Computed values

a collision-limit estimate on ωB97M-V//PBE0-D3(BJ) predicts that the gas-phase reaction PPhCl2 → PCl2 + Ph (remark: not checked against measurements) has a log10 of an upper bound on the high-pressure rate constant in s⁻¹ at 200 °C of -17.9, a log10 of an upper bound on the high-pressure rate constant in s⁻¹ at 300 °C of -11.4 and a log10 of an upper bound on the high-pressure rate constant in s⁻¹ at 400 °C of -6.8. a collision-limit estimate on CCSD(T)//PBE0-D3(BJ) predicts that the gas-phase reaction MoF3Cl2 → MoF3Cl + Cl (remark: not checked against measurements) has a log10 of an upper bound on the high-pressure rate constant in s⁻¹ at 200 °C of -8.5, a log10 of an upper bound on the high-pressure rate constant in s⁻¹ at 300 °C of -4.0 and a log10 of an upper bound on the high-pressure rate constant in s⁻¹ at 400 °C of -1.0. a collision-limit estimate on r2SCAN-D4//PBE0-D3(BJ) gives the gas-phase reaction SnCl3(NMe2) → SnCl3 + NMe2 (remark: not checked against measurements) a log10 of an upper bound on the high-pressure rate constant in s⁻¹ at 200 °C of -4.0, a log10 of an upper bound on the high-pressure rate constant in s⁻¹ at 300 °C of 0.1 and a log10 of an upper bound on the high-pressure rate constant in s⁻¹ at 400 °C of 2.9. a collision-limit estimate on r2SCAN-D4//PBE0-D3(BJ) predicts that the gas-phase reaction GaEtCl2 → GaEtCl + Cl (remark: not checked against measurements) has a log10 of an upper bound on the high-pressure rate constant in s⁻¹ at 200 °C of -28.7, a log10 of an upper bound on the high-pressure rate constant in s⁻¹ at 300 °C of -20.7 and a log10 of an upper bound on the high-pressure rate constant in s⁻¹ at 400 °C of -15.0. a collision-limit estimate on PBE0-D3(BJ) gives the gas-phase reaction Pd(allyl)2 → Pd(allyl) + allyl (remark: not checked against measurements) a log10 of an upper bound on the high-pressure rate constant in s⁻¹ at 200 °C of -11.2, a log10 of an upper bound on the high-pressure rate constant in s⁻¹ at 300 °C of -5.6 and a log10 of an upper bound on the high-pressure rate constant in s⁻¹ at 400 °C of -1.8. a collision-limit estimate on PBE0-D3(BJ) gives the gas-phase reaction WF6 → WF5 + F (remark: not checked against measurements) a log10 of an upper bound on the high-pressure rate constant in s⁻¹ at 200 °C of -33.9, a log10 of an upper bound on the high-pressure rate constant in s⁻¹ at 300 °C of -24.7 and a log10 of an upper bound on the high-pressure rate constant in s⁻¹ at 400 °C of -18.2. a collision-limit estimate on PBE0-D3(BJ) gives the gas-phase reaction CoCp(CO)(N2) → CoCp(N2) + CO (remark: not checked against measurements; a ground state's spin is unsure) a log10 of an upper bound on the high-pressure rate constant in s⁻¹ at 200 °C of 5.9, a log10 of an upper bound on the high-pressure rate constant in s⁻¹ at 300 °C of 8.1 and a log10 of an upper bound on the high-pressure rate constant in s⁻¹ at 400 °C of 9.7. a collision-limit estimate on ωB97M-V//PBE0-D3(BJ) gives the gas-phase reaction SbMe2(NCO) → SbMe2 + NCO (remark: not checked against measurements) a log10 of an upper bound on the high-pressure rate constant in s⁻¹ at 200 °C of -19.3, a log10 of an upper bound on the high-pressure rate constant in s⁻¹ at 300 °C of -12.7 and a log10 of an upper bound on the high-pressure rate constant in s⁻¹ at 400 °C of -8.1. a collision-limit estimate on ωB97M(2)//PBE0-D3(BJ) predicts that the gas-phase reaction [La(OH)3]2 → 2 La(OH)3 (remark: not checked against measurements) has a log10 of an upper bound on the high-pressure rate constant in s⁻¹ at 200 °C of -6.2, a log10 of an upper bound on the high-pressure rate constant in s⁻¹ at 300 °C of -1.8 and a log10 of an upper bound on the high-pressure rate constant in s⁻¹ at 400 °C of 1.3. a collision-limit estimate on ωB97M-V//PBE0-D3(BJ) predicts that the gas-phase reaction SiCl2(NHMe2) → SiCl2 + HNMe2 (remark: not checked against measurements) has a log10 of an upper bound on the high-pressure rate constant in s⁻¹ at 200 °C of 6.0, a log10 of an upper bound on the high-pressure rate constant in s⁻¹ at 300 °C of 8.2 and a log10 of an upper bound on the high-pressure rate constant in s⁻¹ at 400 °C of 9.7. a collision-limit estimate on PBE0-D3(BJ) predicts that the gas-phase reaction ScCp2(NiPr2) → ScCp2 + NiPr2 (remark: not checked against measurements) has a log10 of an upper bound on the high-pressure rate constant in s⁻¹ at 200 °C of -9.9, a log10 of an upper bound on the high-pressure rate constant in s⁻¹ at 300 °C of -4.5 and a log10 of an upper bound on the high-pressure rate constant in s⁻¹ at 400 °C of -0.7. a collision-limit estimate on ωB97M-V//PBE0-D3(BJ) predicts that the gas-phase reaction RhCp(CO)2 → Rh(CO)2 + Cp (remark: not checked against measurements; unsure, as CCSD(T) disagrees) has a log10 of an upper bound on the high-pressure rate constant in s⁻¹ at 200 °C of -20.2, a log10 of an upper bound on the high-pressure rate constant in s⁻¹ at 300 °C of -13.1 and a log10 of an upper bound on the high-pressure rate constant in s⁻¹ at 400 °C of -8.1. a collision-limit estimate on CCSD(T)//PBE0-D3(BJ) predicts that the gas-phase reaction NiCl2(OMe2) → NiCl2 + Me2O (remark: not checked against measurements; the program warned about an electronic state) has a log10 of an upper bound on the high-pressure rate constant in s⁻¹ at 200 °C of 4.4, a log10 of an upper bound on the high-pressure rate constant in s⁻¹ at 300 °C of 6.5 and a log10 of an upper bound on the high-pressure rate constant in s⁻¹ at 400 °C of 8.0. a collision-limit estimate on PBE0-D3(BJ) gives the gas-phase reaction [Zn(OH)2]2 → 2 Zn(OH)2 (remark: not checked against measurements) a log10 of an upper bound on the high-pressure rate constant in s⁻¹ at 200 °C of 2.2, a log10 of an upper bound on the high-pressure rate constant in s⁻¹ at 300 °C of 5.0 and a log10 of an upper bound on the high-pressure rate constant in s⁻¹ at 400 °C of 6.9. a collision-limit estimate on r2SCAN-D4//PBE0-D3(BJ) gives the gas-phase reaction Cu(acnac) → Cu + acnac (acnac: 4-methylamino-3-penten-2-onato) (remark: not checked against measurements) a log10 of an upper bound on the high-pressure rate constant in s⁻¹ at 200 °C of -20.8, a log10 of an upper bound on the high-pressure rate constant in s⁻¹ at 300 °C of -14.2 and a log10 of an upper bound on the high-pressure rate constant in s⁻¹ at 400 °C of -9.5. a collision-limit estimate on ωB97M-V//PBE0-D3(BJ) gives the gas-phase reaction VBr3 → VBr2 + Br (remark: not checked against measurements; the program warned about an electronic state) a log10 of an upper bound on the high-pressure rate constant in s⁻¹ at 200 °C of -12.3, a log10 of an upper bound on the high-pressure rate constant in s⁻¹ at 300 °C of -7.4 and a log10 of an upper bound on the high-pressure rate constant in s⁻¹ at 400 °C of -4.0.